Calculated properties

a-InGaZnO (In:Ga:Zn = 1:2:1), O atom (neighbours Ga at 1.85 Å (which has 4 O), Ga at 1.87 Å (4 O), Zn at 1.99 Å (3 O); 2.55 Å from the defect) at an O vacancy (charge 0; the missing O was bonded to 1 In, 2 Ga and 1 Zn; nearest metals In at 1.4 Å, Ga at 1.8 Å, Zn at 2.5 Å, Ga at 2.5 Å and Ga at 3.5 Å) / r2SCAN ΔSCF (remark: not checked against measurements; a learned potential made the glass) / EB(O 1s) − ⟨EB(O 1s, defect-free film)⟩: 0.39 eV
indium gallium oxide (amorphous, 1 In per 1 Ga), O atom (neighbours Ga at 1.85 Å (which has 4 O), In at 2.04 Å (4 O), In at 2.14 Å (6 O); H at 2.26 Å; 2.26 Å from the defect) at interstitial H (charge -1; as H on metal; nearest metals Ga at 1.5 Å, In at 1.9 Å, In at 3.1 Å, Ga at 3.2 Å and Ga at 3.2 Å) / r2SCAN ΔSCF (remark: not checked against measurements; a learned potential made the glass; usually not the lowest form at this charge; without the cell's charged background, about 0.2 eV higher per unit of positive charge) / EB(O 1s) − ⟨EB(O 1s, defect-free film)⟩: -0.29 eV
bare Ir(111), O atom (bonded to 2 H, and to Ir of the surface) of intact adsorbed H2O, coverage 0.98 per nm² / r2SCAN ΔSCF on r2SCAN+rVV10 geometries (remark: not checked against measurements) / shift in O 1s core ionisation energy (binding energy plus adsorbate-free surface work function) relative to oxygen attached to 2 H in H₂O gas: -1.21 eV / O 1s binding-energy shift excluding final-state relaxation, with the pre-adsorption surface work function added (reference: O bonded to 2 H in gas-phase H₂O): 2.80 eV / final-state (FS) term of the O 1s CLS (ref. O bound to 2 H in H₂O gas, adsorbate-free surface WF added): -4.01 eV
InGaZnO₄ with an amorphous structure, O atom (neighbours Ga at 1.85 Å (which has 5 O), Zn at 2.02 Å (4 O), In at 2.09 Å (4 O); 3.32 Å from the defect) at an O vacancy holding two H (charge 0; as two H on metals; the missing O was bonded to 2 In and 1 Ga; nearest metals In at 2.0 Å, Ga at 2.0 Å, In at 2.9 Å, Ga at 3.6 Å and Ga at 3.9 Å) / r2SCAN ΔSCF (remark: not checked against measurements; a learned potential made the glass; includes a lasting rearrangement of the glass) / EB(O 1s) − ⟨EB(O 1s, defect-free film)⟩: -0.43 eV